Computed values

An O atom (bonded to 2 In and 1 Ga; 3.72 Å from the defect) at an O vacancy holding one H (charge +1; as H on metal; the missing O was bonded to 1 In, 1 Ga and 1 Zn; nearest metals Ga at 2.0 Å, In at 2.1 Å, Zn at 2.7 Å, In at 3.1 Å and Ga at 3.4 Å) in amorphous InGaZnO4 (cooled at 270 K/ps) was studied in HSE06 on r2SCAN geometries (remark: such values missed their lab check; a learned potential made the glass), where its quadrupole coupling C_Q of ¹⁷O equals 5.59 MHz. An O atom (bonded to 2 In, 1 Ga and 1 Zn; 3.85 Å from the defect) at interstitial H (charge -1; as H on metal; nearest metals In at 1.8 Å, Ga at 2.4 Å, In at 2.6 Å, In at 3.2 Å and Zn at 3.4 Å) in non-crystalline In–Ga–Zn oxide with [In]:[Ga]:[Zn] = 2:1:1 was studied in r²SCAN (remark: such values missed their lab check; a learned potential made the glass; usually not the lowest form at this charge; includes a lasting rearrangement of the glass), where its quadrupole coupling C_Q of ¹⁷O equals 1.93 MHz and its field-gradient asymmetry η equals 0.68. An O atom (bonded to 4 Zn; to 5 Zn without the defect; 2.62 Å from the defect) at an O vacancy holding one H (charge +1; as H on metal; the missing O was bonded to 4 Zn; nearest metals Zn at 2.0 Å, Zn at 2.1 Å, Zn at 2.2 Å, Zn at 2.6 Å and Zn at 3.6 Å) in In-Zn-O in the amorphous phase (In:Zn at. ratio 1:5) was studied in HSE06 on r2SCAN geometries (remark: such values missed their lab check; a learned potential made the glass; includes a lasting rearrangement of the glass), where its quadrupole coupling C_Q of ¹⁷O equals 3.29 MHz. An O atom (bonded to 2 Ga and 1 Zn at 1.83 to 2.05 Å) (the lower in coupling of 2 such) in amorphous Ga-Zn oxide (Ga:Zn = 1:1) (defect-free, quenched sample 1) was studied in LAK on r2SCAN geometries (remark: such values missed their lab check; a learned potential made the glass), where its quadrupole coupling C_Q of ¹⁷O equals 4.57 MHz. An O atom (bonded to 2 In and 2 Zn at 1.98 to 2.29 Å) in In-Zn-O in the amorphous phase (In:Zn at. ratio 1:3) (no defects, quench #4) was studied in r²SCAN (remark: such values missed their lab check; a learned potential made the glass), where its quadrupole coupling C_Q of ¹⁷O equals 3.01 MHz and its field-gradient asymmetry η equals 0.39. An O atom (bonded to 3 Ga at 1.83 to 1.94 Å) in In-Ga-O in the amorphous phase (In:Ga at. ratio 1:1) (no defects, quench #2) was studied in LAK on r2SCAN geometries (remark: such values missed their lab check; a learned potential made the glass), where its quadrupole coupling C_Q of ¹⁷O equals 5.15 MHz. Within r²SCAN, an O atom (bonded to 3 In and 1 Zn; 3.78 Å from the defect) at an O vacancy holding two H (charge +2; as one H on metal and a hydroxyl; the missing O was bonded to 2 In and 1 Ga; nearest metals Ga at 1.8 Å, In at 2.2 Å, In at 2.4 Å, Ga at 3.4 Å and Zn at 3.5 Å) in non-crystalline In–Ga–Zn oxide with [In]:[Ga]:[Zn] = 3:1:2 (remark: such values missed their lab check; a learned potential made the glass; the sign means little, as η is near 1) is found to have a quadrupole coupling C_Q of ¹⁷O of -1.50 MHz and a field-gradient asymmetry η of 0.96. An O atom (bonded to 4 In and 1 Zn at 1.94 to 2.56 Å) in amorphous In-Zn oxide (In:Zn = 2:1) (defect-free, quenched sample 1) was studied in r2SCAN with semicore states (remark: such values missed their lab check; a learned potential made the glass), where its quadrupole coupling C_Q of ¹⁷O equals 1.97 MHz.